Simulation summary

MoP (space group P-6m2), +0.8% uniaxial strain along [1-100]
functional: LDA
density of electronic states g(E) within roughly 0.2 eV on either side of the Fermi level: 0.417 states/eV per atom
⟨vF⟩: 5.917 10⁵ m/s
energy difference ΔE with respect to the unstrained lattice: 0.877 meV per atom
uniaxial stress σ (positive in tension): 2.403 GPa

anhydrous copper nitroprusside (FeCuC5N6O), (001) plane strained biaxially by +2.4%, remaining dimensions unchanged
functional: PBEsol
lowest optical-branch frequency at the BZ center (negative for an imaginary mode): 29.20 1/cm

ScCuAl2 (space group P4/mmm)
functional: HISS
θD from the mean sound velocity: 523.5 K

RbO4Cl (space group I-42m)
functional: r²SCAN
remark: without LO-TO splitting
highest Γ-point phonon frequency: 1060 1/cm

Cd3ZnSe3Te (space group Cm), -1.5% uniaxial strain along [100]
functional: HSE06
lattice parameter a: 15.83 Å
unit-cell parameter b: 4.345 Å
c: 7.528 Å
ρ_calc: 5.526 g/cc
average nearest-neighbor distance: 2.593 Å
minimum first-shell distance around Te: 2.651 Å

MgGeN2 (space group R3m), uniaxial strain ε = +1% along [0001]
functional: r²SCAN
remark: without LO-TO splitting
highest Γ-point phonon frequency: 831 1/cm

Hf2ZrC3 (space group I4/mmm)
functional: r²SCAN
ρ(300 K): 16 μΩ·cm

SrZnP (space group C2/m)
functional: LDA
lowest optical-branch frequency at the BZ center (negative for an imaginary mode): 110.7 1/cm

AgIrS2 (space group R-3m)
functional: optB88-vdW
cell volume per atom: 20 A^3/atom

Ti4Ta4SiGe3 (space group Amm2), ε_biax = +2.4% in the (100) plane
functional: MACE-MPA-0 (machine-learned potential)
lowest optical-branch frequency at the BZ center (negative for an imaginary mode): -51.29 1/cm

Y3PtZn2 (space group P4/mmm)
functional: WC
density of electronic states g(E) within roughly 0.2 eV on either side of the Fermi level: 0.667 states/eV per atom

MgZnPbSnS4 (space group P2/m), ε = +2.4% along [010], all other strain components zero
functional: PBEsol
remark: without LO-TO splitting
highest Γ-point phonon frequency: 253 1/cm

CsKLi2Te2 (space group P4mm)
functional: MACE-MPA-0 (machine-learned potential)
cell volume per atom: 34 A^3/atom

LuCo2 (space group I41/amd)
functional: PBEsol+SOC
net spin moment: 0.6 μB per atom

BaGa3Si (space group I4mm)
functional: PET-MAD-S 1.6 (machine-learned potential)
stiffness matrix element C44: 42.84 GPa
νH: 0.281
longitudinal wave velocity of the polycrystalline aggregate: 3.938 km s⁻¹
transverse acoustic velocity vT in polycrystalline form: 2.172 km s⁻¹
θD from the mean sound velocity: 257.9 K

Ti4SnC2Se (space group P-6m2)
functional: optB86b-vdW
heat of formation: -1.0 eV per atom

VWN2 (space group P-62m)
functional: SCAN+rVV10
remark: doubtful: it includes the strain energy of another functional's geometry
ΔE_mix vs. P-6m2 WN and P-6m2 VN: -101.0 meV per atom

Zr2TaN3 (space group Immm)
functional: HISS
theoretical band-gap energy: 0.0 eV

Al2WO6 (space group P-31m), (0001) plane strained biaxially by -3.6%, remaining dimensions unchanged
functional: PBEsol
ε(0): 18

MgWSe4 (space group P2/c)
functional: PET-OMat-S (machine-learned potential)
cell volume per atom: 24 A^3/atom

In2GaAl2Sb5 (space group R3m), at 1 GPa
functional: B1WC
theoretical lowest direct band-gap energy E_dir: 0.683 eV

VTa5Pt2 (space group P-4m2)
functional: LAK
heat of formation: -0.5 eV per atom

Mg2Al2S2Se3 (space group P-3m1), uniaxial strain ε = -4.5% along [1-100]
functional: vdW-DF-C09
remark: without LO-TO splitting
highest Γ-point phonon frequency: 567 1/cm

Hf3S4Te2 (space group P-3m1)
functional: rVV10
cell volume per atom: 25 A^3/atom